DFT results

Crystal; Symmetry; System; Functional; Remark; Result
monoclinic HfO2; P2_1/c; Sn dopant on a Hf site complexed with an O-site vacancy, oxygen site having 3 hafnium neighbours, mean distance 2.08 Å, excess of spin-up over spin-down worth 1 μB at charge -1 and 0 μB at charge -2; r²SCAN; "the host also self-traps holes; such energies were too low in their lab check"; classical (Franck-Condon) emission energy for radiative hole capture at charge -2 3.64 eV
diamond cubic Si; Fd-3m; interstitial vanadium (V, which isn't a vacancy), net spin 4 μB at charge +1 and 5 μB at charge 0; DD-r2SCAN; "the spin is unsure; this level is far from its measurements; such values missed their lab check"; "vertical optical emission energy, conduction band to defect, charge +1 before capture 0.26 eV; vertical electron photoionization energy of the defect in charge state 0 0.32 eV; classical (Franck-Condon) emission energy for radiative hole capture at charge 0 0.83 eV; vertical photoionization energy for hole emission from charge state +1 0.88 eV"
β-Si3N4; -; Au dopant on a Si site, overall spin moment 0 μB when the defect charge is -1, 1 μB when it is -2, metastable arrangement when it is -1; HISS; "a lower electronic state was found; such values missed their lab check"; "vertical optical emission energy, conduction band to defect, charge -1 before capture 3.44 eV; vertical electron photoionization energy of the defect in charge state -2 4.88 eV; classical (Franck-Condon) emission energy for radiative hole capture at charge -2 1.74 eV; vertical photoionization energy for hole emission from charge state -1 3.19 eV"
monoclinic ZrO2; -; Re dopant on a Zr site, overall spin moment 0 μB when the defect charge is -3, 1 μB when it is -4, metastable arrangement when it is -3; HISS; "one charge is never the lowest (negative U); a lower electronic state was found; such values missed their lab check"; "vertical optical emission energy, conduction band to defect, charge -3 before capture 0.25 eV; vertical electron photoionization energy of the defect in charge state -4 2.32 eV"
4H-SiC; P6_3mc; Be dopant on a C site, C site with quasi-cubic stacking, spin magnetic moments of 0 μB in the +2 charge state and 1 μB in the +1 charge state, with the +1 state in a metastable atomic configuration; DD-r2SCAN; "it has rearranged away from the named sites; one charge is never the lowest (negative U); such values missed their lab check"; "vertical optical emission energy, conduction band to defect, charge +2 before capture 1.46 eV; vertical electron photoionization energy of the defect in charge state +1 2.52 eV; classical (Franck-Condon) emission energy for radiative hole capture at charge +1 0.98 eV; vertical photoionization energy for hole emission from charge state +2 2.04 eV"
α-quartz SiO2; -; Au interstitial defect, μ_tot(q = +1) = 0 μB, μ_tot(q = 0) = 1 μB; r²SCAN; "one charge is never the lowest (negative U); such energies were too low in their lab check"; "vertical optical emission energy, conduction band to defect, charge +1 before capture 0.57 eV; vertical electron photoionization energy of the defect in charge state 0 4.17 eV; classical (Franck-Condon) emission energy for radiative hole capture at charge 0 2.44 eV; vertical photoionization energy for hole emission from charge state +1 6.04 eV"
wurtzite GaN; P63mc; interstitial Mo, net spin 0 μB at charge +4 and 1 μB at charge +3, in a metastable form at charge +3; HISS; "a lower electronic state was found; an unsure charge correction; such values missed their lab check"; "vertical optical emission energy, conduction band to defect, charge +4 before capture 1.65 eV; vertical photoionization energy for hole emission from charge state +4 2.41 eV"
zincblende SiGe; -; C interstitial defect, chemically ordered alloy, total spin moment of 0 μ_B in the 0 charge state and 1 μ_B in the -1 charge state; DD-r2SCAN; such values missed their lab check; "vertical optical emission energy, conduction band to defect, charge 0 before capture 0.25 eV; vertical electron photoionization energy of the defect in charge state -1 0.47 eV; classical (Franck-Condon) emission energy for radiative hole capture at charge -1 0.63 eV; vertical photoionization energy for hole emission from charge state 0 0.85 eV"
InGaZnO4; P2/m; Ir on Ga's site, with its cations ordered, net spin 1 μB at charge +3 and 0 μB at charge +2; r²SCAN; "one charge would lose its carrier to a band; such energies were too low in their lab check"; "vertical optical emission energy, conduction band to defect, charge +3 before capture 1.62 eV; vertical photoionization energy for hole emission from charge state +3 0.17 eV"
monoclinic Ga2O3; -; O-site vacancy complexed with a H interstitial defect, at the O site with 3 Ga neighbors (average distance 1.91 Å), spin moment 0 μB in the +3 charge state and 1 μB in the +2 charge state, with the +3 charge state in a metastable structure; DD-r2SCAN; "it has rearranged away from the named sites; one charge is never the lowest (negative U); the pair isn't bound at some charges; the host also self-traps holes; such values missed their lab check"; classical (Franck-Condon) emission energy for radiative hole capture at charge +2 1.02 eV